Simulation summary

Q: What does r2SCAN meta-GGA give for K migration by the vacancy mechanism in Ru (P63/mmc) (on Ru's site, paired with a vacancy of Ru)?
A: The Bader charge on K in the most stable configuration is 0.51 e, the local magnetic moment on K in the most stable configuration is 0 μ_B, the ground-state relaxation volume is 3.8 Å³ and the shortest K-Ru distance in the lowest-energy state is 2.51 angstrom.

Q: What does r2SCAN meta-GGA give for vacancy-mediated K diffusion in hexagonal HfB2 (P6/mmm, #191) (substitutional on the Hf site, paired with V_Hf)?
A: The Bader charge on K at the saddle point is 0.45 e, the K magnetic moment at the saddle point is 0 μ_B, the V_rel (saddle point) is 9.4 Å³, the shortest K-Hf interatomic distance at the saddle point is 2.42 angstrom and the shortest K-B interatomic distance at the saddle point is 2.53 angstrom.